DFT results

We ran PBEsol on a neutral Ga vacancy in Fe2GaAl (Fm-3m) (32-atom cell) (remark: doubtful) and found that its net spin magnetic moment per cell is 12.47 μB.
When a cobalt atom occupying a manganese lattice site in Li2MnBr5 (Cm, monoclinic) (1 in 4) is calculated with r2SCAN, the net spin magnetic moment per cell is 2 μB and the largest single-site spin moment (m_max) is 3.866 μB.
When a scandium atom occupying a tantalum lattice site in Ba2LaTaO6 (C2/m, monoclinic) (1 in 4) is calculated with r2SCAN, the net spin magnetic moment per cell is 2 μB and the largest single-site spin moment (m_max) is 0.291 μB.
When an iron atom occupying a niobium lattice site in La2NbO5 (I4/m, tetragonal) (1 in 4) is calculated with r2SCAN, the net spin magnetic moment per cell is 3 μB and the largest single-site spin moment (m_max) is 2.467 μB.
We ran HSE06 on Cl substituting for O (2-fold site) in alpha-UO3 (P-3m1) (1 in 27) and found that its net spin magnetic moment per cell is 1 μB and its largest single-site spin moment (m_max) is 1.017 μB.
We ran SCAN+rVV10 on a neutral In vacancy (site 6 of 7) in In7As3Sb4 (Cm) (42-atom cell) (remark: doubtful) and found that its net spin magnetic moment per cell is 0.333 μB and its largest single-site spin moment (m_max) is 0.041 μB.
When an oxygen atom occupying a fluorine lattice site (3-fold site) in KCd2F5 (Immm, orthorhombic) (1 in 20) is calculated with PBEsol, the net spin magnetic moment per cell is 1 μB and the largest single-site spin moment (m_max) is 0.791 μB.
We ran PBEsol on a neutral vacancy on the lutetium sublattice in lutetium digermanate (Lu2Ge2O7) (C2/m, monoclinic) (33-atom cell) and found that its net spin magnetic moment per cell is 3 μB and its largest single-site spin moment (m_max) is 0.401 μB.
We ran optB88-vdW on a neutral vacancy on the hafnium sublattice in Mg2HfSnO6 (R3, rhombohedral) (40-atom cell) and found that its net spin magnetic moment per cell is 4 μB and its largest single-site spin moment (m_max) is 0.559 μB.
When Cd6Hg2PS7 (Amm2) (close pair) is calculated with PBEsol (remark: doubtful), the net spin magnetic moment per cell is 0.000 μB and the defect pairing energy (negative when pairing is favourable) is -0.209 eV.
We ran r2SCAN on a neutral Se vacancy (site 7 of 8) in Sn4PtS2Se8 (P3m1) (45-atom cell) and found that its net spin magnetic moment per cell is 0.000 μB and its largest single-site spin moment (m_max) is 0.000 μB.
We ran r2SCAN on an antimony atom occupying a titanium lattice site in ScAgTiS4 (Imma, orthorhombic) (1 in 4) (remark: doubtful) and found that its net spin magnetic moment per cell is 0.121 μB and its largest single-site spin moment (m_max) is 0.028 μB.